Calculated properties

Compound, Symmetry, System, Theory, Remark, Formation energy ΔE_f with the Fermi level at the center of the bandgap [eV]
tetragonal lanthanum molybdenum oxide La₂MoO₆, I4₁/acd, "molybdenum on the lanthanum site, under the most favorable growth conditions for the defect", r²SCAN with HSE06 band edges, -, 0.03
orthorhombic lead zirconium titanium oxide Pb₃ZrTi₂O₉, Pmm2, "lead-site europium, 1a position (0, 0, 0), optimal growth conditions for forming this defect", r²SCAN with HSE06 band edges, -, 0.21
Ca2BiGaO6, P21/c, "La on Ca's site, in equilibrium with the phases into which the crystal would decompose", r²SCAN with HSE06 band edges, further charges may be stable, -0.38
ZnMo2O7, P21, "Al on Zn's site, in the growth that favours it most", r²SCAN with HSE06 band edges, further charges may be stable, 0.02
rhombohedral ordered Ga₀.₅Al₀.₅F₃, R-3, "aluminum-site silicon, under the most favorable growth conditions for the defect", r²SCAN with HSE06 band edges, further charges may be stable, -1.04
sillenite-type bismuth silicon oxide, -, "bismuth-site europium, under the most favorable growth conditions for the defect", r²SCAN with HSE06 band edges, -, 0.81
andalusite (Al₂SiO₅), -, "aluminum-site titanium, at (0, 0, 0.24), Wyckoff 4e, for the growth condition that minimizes the defect's E_f", r²SCAN with HSE06 band edges, -, 0.05
monoclinic ordered Sc₀.₁₂₅Al₀.₈₇₅N, Cm, "scandium-site magnesium, under the most favorable growth conditions for the defect", r²SCAN with HSE06 band edges, further charges may be stable, -0.56
CaP2O6, Cc, "N on O's site, site 4a at 0.11 0.1 0.54, in the growth that favours it most", r²SCAN with HSE06 band edges, -, 1.29
orthorhombic calcium vanadium nitride Ca₃VN₃, Cmcm, "nitrogen-site oxygen, 8g site at (0.19, 0.62, 0.25), under growth conditions most favorable to the defect", r²SCAN with HSE06 band edges, further charges may be stable, 0.58
monoclinic AlTaO₄ (aluminum orthotantalate), C2/m, "tantalum on the aluminum site, under the most favorable growth conditions for the defect", r²SCAN with HSE06 band edges, -, -1.65
cubic Mg₆GeO₈, Fm-3m, "germanium on the magnesium site, under the most favorable growth conditions for the defect", r²SCAN with HSE06 band edges, further charges may be stable, 1.10